Calculated properties

- alpha-Al₂O₃ in No. 167, Si-vacancy pair (Si_Al–V_Al), charge +1, spin 3/2, about C3 symmetry, nucleus: Al with 6 O at 1.80 to 2.07 Å, 1.94 Å from the atom with the most spin, mean of 3 alike: DD-PBE0 on HSE06 geometries (remark: the ground state is unsure; the isotropic part lacks core polarization) ²⁷Al isotropic hyperfine coupling constant -5.55 MHz, b(²⁷Al) = (A_∥ − A_iso)/2 0.49 MHz
- 2H-AlN, Ge at the N position (Ge_N), charge 0, spin 1/2, about C1 symmetry, nucleus: Al with 3 N at 1.88 to 1.89 Å and 1 Ge at 2.26 Å, 2.26 Å from the atom with the most spin: r²SCAN on HSE06 geometries (remark: the isotropic part lacks core polarization) ²⁷Al isotropic hyperfine coupling constant -14.7 MHz, b(²⁷Al) = (A_∥ − A_iso)/2 0.53 MHz